Calculated properties

r2SCAN meta-GGA predicts that ordered ZnSe0.25Te0.75 (R-3m) has a V/N of 22 Å³ per atom. DFT (PBEsol) predicts that WC-type zirconium monotelluride has a wavenumber of the lowest-lying optical phonon at the Brillouin zone centre (negative if imaginary) of 207.8 cm^-1. DFT (PBEsol) gives PbMg2CdZn2Se6 (Cm) a Debye temperature from elastic constants of 185.6 K and a hole conductivity effective mass (directional harmonic mean) of 1.158 m₀. DFT-LDA predicts that Sr3Ca3PbS8 (R-3m) has a calculated bandgap energy of 0.2 eV. HSE06+D3(BJ) gives VBr2 (vanadium(II) bromide) (P-3m1) a calculated bandgap energy of 3.8 eV. r2SCAN meta-GGA gives hexagonal magnesium boron nitride (+0.5% biaxial strain in the (11-20) plane) a calculated Eg (direct) of 1.824 eV. TASK predicts that Cs2HgClBr3 (Immm) (-1% biaxial strain in the (100) plane) has a calculated Eg (direct) of 3.061 eV. PBEsol+SOC gives Mo3S3SeTe2 (Cm) (remark: doubtful) a conduction-band effective mass of 0.76 m₀. optB88-vdW gives TaAs2 (P-1) an electronic DOS in a window of about ±0.4 eV centered on the Fermi energy of 0.125 states/eV per atom. HSE06 hybrid DFT gives CaAlGa3O7 (P1) (+1% uniaxial strain along [010]) (remark: without LO-TO splitting) a top zone-centre optical mode of 879 cm^-1. r2SCAN meta-GGA gives the calcium magnesium selenide CaMg2Se3 (Immm) an E_f of -1.7 eV per atom. r²SCAN+D3(BJ) gives ordered Cd0.125Zn0.875Te (P3m1) an E_f of -0.5 eV per atom. WC predicts that the barium gold nitride Ba2AuN (R3m) (remark: doubtful: it includes the strain energy of another functional's geometry) has an E_f of -0.5 eV per atom. DFT (PBEsol) predicts that Ca2PF (Pmmn) (+1% biaxial strain in the (001) plane) has a wavenumber of the lowest-lying optical phonon at the Brillouin zone centre (negative if imaginary) of 92.75 cm^-1. r²SCAN+SOC gives InB4As2P3 (R3m) an electronic DOS in a window of about ±0.2 eV centered on the Fermi energy of 0.170 states/eV per atom. HSE06 hybrid DFT gives Cu2Te2S (C2/m) (+3% biaxial strain in the (001) plane, other dimensions held) a calculated bandgap energy of 0.0 eV.